First-principles data

Calculations on intermetallic MgLaPd₂Ga (I4̄m2) with SOGGA yield an electronic DOS in a window of about ±0.4 eV centered on the Fermi energy of 0.590 states/eV per atom.
With r2SCAN, we obtain for a (100)-oriented surface of intermetallic Mg₅LaY₂ (I4/mmm) (7.9 Å thick film) a surface energy γ of 0.97 J m⁻².
With r2SCAN, we obtain for a Sc_Nb center (6-fold site) in niobium boride Nb₃B₂ (P4/mbm) (substituted fraction x = 1/18) an electronic DOS in a window of about ±0.4 eV centered on the Fermi energy of 0.351 states/eV per atom.
With PBEsol, we obtain for Mg6Si2N (Fm-3m) a minimum optical phonon frequency ω_min at the Γ point (imaginary modes negative) of 49.19 cm⁻¹.
With HSE06, we obtain for a (001)-oriented surface of gadolinium bismuth oxide GdBiO₄ (P2₁/c) (11.6 Å thick film) a net spin moment of 1.17 μ_B/atom.
Calculations on a (10-11) film of ZrGe2O6 (about 12 Å thick (on the ordered crystal's own axes)) with HSEsol+SOC yield a computed band gap of 4.89 eV.
Calculations on BaSr2CaMg4Co4Ga8 (I4/mmm) with MACE-MPA-0 (machine-learned potential) yield a polycrystalline transverse sound velocity of 2.470 km/s and an elastic Debye temperature θ_D of 295.1 K.
Calculations on the yttrium scandium gallium oxide YScGa₂O₆ (P3̄) with MACE-MPA-0 (machine-learned potential) yield a Hill shear modulus of 77.80 GPa, a Hill Young's modulus E_H of 201.6 GPa, a maximum zone-centre phonon frequency ω_max of the modelled cell of 667.8 cm⁻¹, a mixing energy relative to YGaO₃ and ScGaO₃ in the P63cm structure of -2.492 meV atom⁻¹, a VRH Poisson's ratio of 0.295 and a longitudinal sound velocity v_l (polycrystalline) of 7.231 km/s.